First-principles data

When hafnium molybdenum silicide (HfMoSi) in Pnma is calculated with PET-OMat-S (machine-learned potential), the atomic volume is 16.6 A^3/atom.

When AlInAsP in Cm is calculated with DFT (PBEsol), the atomic volume is 24.0 A^3/atom.

When ordered In0.5Ga0.5S in R3m is calculated with PBEsol+D3, the atomic volume is 22.7 A^3/atom.

When Re2SbS2 in P21/m is calculated with DFT (PBE), the atomic volume is 18.7 A^3/atom.

When ordered Ge0.5Si0.5O2 in P21212 is calculated with DFT (PBE), the atomic volume is 8.7 A^3/atom.

When sodium lithium aluminum oxide (NaLiAl2O4) in C2/m is calculated with DFT (PBEsol), the atomic volume is 8.9 A^3/atom.

We ran DFT-LDA on ordered Si0.875Ge0.125 in P-43m and found that its atomic volume is 19.8 A^3/atom.

We ran SevenNet-0 (machine-learned potential) on bismuth scandium iron oxide (Bi2ScFeO6) in R3 and found that its atomic volume is 13.5 A^3/atom.